Calculated properties

| compound | symmetry | case | method | result |
|---|---|---|---|---|
| Ca2Ni4SnSb3 | P-4m2 | 119Sn Mössbauer spectrum | r2SCAN meta-GGA | chemical isomer shift of tin relative to SnO2 or CaSnO3 1.84 mm/s; nuclear quadrupole splitting of Sn 1.36 mm/s; EFG Vzz (Sn) -16.4 ×10²¹ V/m²; asymmetry parameter of the electric field gradient at Sn 0.00 |
| IrPdCuSn | F-43m | 119Sn Mössbauer spectrum | r2SCAN meta-GGA | chemical isomer shift of tin relative to SnO2 or CaSnO3 1.21 mm/s; nuclear quadrupole splitting of Sn 0.00 mm/s |
| Tl3Sn2TaSe6 | C2/m | 119Sn Mössbauer spectrum | r2SCAN+rVV10 | chemical isomer shift of tin relative to SnO2 or CaSnO3 3.53 mm/s; nuclear quadrupole splitting of Sn 0.08 mm/s; EFG Vzz (Sn) -0.89 ×10²¹ V/m²; asymmetry parameter of the electric field gradient at Sn 0.37 |
| Ca2Au7Sn | P-4m2 | 119Sn Mössbauer spectrum | r2SCAN meta-GGA | chemical isomer shift of tin relative to SnO2 or CaSnO3 2.05 mm/s; nuclear quadrupole splitting of Sn 0.63 mm/s; EFG Vzz (Sn) -7.57 ×10²¹ V/m²; asymmetry parameter of the electric field gradient at Sn 0.00 |
| K2SnAs2S6 | P-3 | 119Sn Mössbauer spectrum | r2SCAN+rVV10 | chemical isomer shift of tin relative to SnO2 or CaSnO3 1.20 mm/s; nuclear quadrupole splitting of Sn 0.10 mm/s; EFG Vzz (Sn) -1.20 ×10²¹ V/m²; asymmetry parameter of the electric field gradient at Sn 0.00 |
| In2SnSe5 | P1 | 119Sn Mössbauer spectrum | r2SCAN+rVV10 | chemical isomer shift of tin relative to SnO2 or CaSnO3 1.68 mm/s; nuclear quadrupole splitting of Sn -1.05 mm/s; EFG Vzz (Sn) 11.7 ×10²¹ V/m²; asymmetry parameter of the electric field gradient at Sn 0.70 |
| CoSn | P63/mmc | 119Sn Mössbauer spectrum | r2SCAN meta-GGA | chemical isomer shift of tin relative to SnO2 or CaSnO3 1.85 mm/s; nuclear quadrupole splitting of Sn -1.30 mm/s; EFG Vzz (Sn) 15.6 ×10²¹ V/m²; asymmetry parameter of the electric field gradient at Sn 0.07 |
| LiCu2Sn | P63/mmc | 119Sn Mössbauer spectrum | r2SCAN meta-GGA | chemical isomer shift of tin relative to SnO2 or CaSnO3 1.55 mm/s; nuclear quadrupole splitting of Sn 1.03 mm/s; EFG Vzz (Sn) -12.4 ×10²¹ V/m²; asymmetry parameter of the electric field gradient at Sn 0.00 |
| antiperovskite Sc3SnC | - | 119Sn Mössbauer spectrum | r2SCAN meta-GGA | chemical isomer shift of tin relative to SnO2 or CaSnO3 1.61 mm/s; nuclear quadrupole splitting of Sn 0.00 mm/s |
| ScMg2SnC | P4/mmm | 119Sn Mössbauer spectrum | r2SCAN meta-GGA | chemical isomer shift of tin relative to SnO2 or CaSnO3 1.95 mm/s; nuclear quadrupole splitting of Sn -0.89 mm/s; EFG Vzz (Sn) 10.7 ×10²¹ V/m²; asymmetry parameter of the electric field gradient at Sn 0.00 |
| chalcopyrite ZnSnSb2 | - | 119Sn Mössbauer spectrum | r2SCAN+rVV10 | chemical isomer shift of tin relative to SnO2 or CaSnO3 1.96 mm/s; nuclear quadrupole splitting of Sn -0.04 mm/s; EFG Vzz (Sn) 0.48 ×10²¹ V/m²; asymmetry parameter of the electric field gradient at Sn 0.00 |
| BaIn2Sn3 | P6/mmm | 119Sn Mössbauer spectrum | r2SCAN meta-GGA | chemical isomer shift of tin relative to SnO2 or CaSnO3 2.67 mm/s; nuclear quadrupole splitting of Sn -0.56 mm/s; EFG Vzz (Sn) 5.91 ×10²¹ V/m²; asymmetry parameter of the electric field gradient at Sn 0.93 |
| Tb2Ni2Sn | Immm | 119Sn Mössbauer spectrum | r2SCAN meta-GGA | chemical isomer shift of tin relative to SnO2 or CaSnO3 1.56 mm/s; nuclear quadrupole splitting of Sn -0.11 mm/s; EFG Vzz (Sn) 1.27 ×10²¹ V/m²; asymmetry parameter of the electric field gradient at Sn 0.38 |
| Au2Al2Sn | P63/mmc | 119Sn Mössbauer spectrum | r2SCAN meta-GGA | chemical isomer shift of tin relative to SnO2 or CaSnO3 1.99 mm/s; nuclear quadrupole splitting of Sn -0.72 mm/s; EFG Vzz (Sn) 8.70 ×10²¹ V/m²; asymmetry parameter of the electric field gradient at Sn 0.00 |
| Cs3NpSn2Te6 | C2/m | 119Sn Mössbauer spectrum | r2SCAN+rVV10 | chemical isomer shift of tin relative to SnO2 or CaSnO3 3.27 mm/s; nuclear quadrupole splitting of Sn 0.09 mm/s; EFG Vzz (Sn) -1.02 ×10²¹ V/m²; asymmetry parameter of the electric field gradient at Sn 0.19 |
| Mg5Pt6Sn | Cmmm | 119Sn Mössbauer spectrum | r2SCAN meta-GGA | chemical isomer shift of tin relative to SnO2 or CaSnO3 1.34 mm/s; nuclear quadrupole splitting of Sn -0.06 mm/s |